Computed values

monoclinic CrFeSb₄ in No. 10
functional: PET-OMat-S (machine-learned potential)
formation enthalpy: 0.1 eV atom⁻¹

triclinic In₂AlAs₃ in No. 1, substitutional germanium impurity at the indium site (Ge(In)) (site 1 of 4), 1 out of 12
functional: HSE06
remark: doubtful: the k-mesh, or the interpolation on it, may be too coarse
substitution energy E_sub: 1.5 eV

rhombohedral ZrTa₂Ir₂Ga₂ in No. 166, (101̄1) face, d_slab = 11.1 Å
functional: HSE06
remark: doubtful: it includes the strain energy of another functional's geometry
surface energy per unit area: 2.4 J/m^2

Heusler MnFe₂Al in No. 225, substitutional platinum impurity at the aluminum site (Pt(Al)), doped with 25% platinum
functional: r2SCAN
remark: not the ground state
density of electronic states g(E) within roughly 0.4 eV on either side of the Fermi level: 0.776 states/eV per atom
spin polarization P close to the Fermi level: -41.96 %
cell spin magnetic moment: 31.51 μB
highest spin moment of any atom: 2.892 μB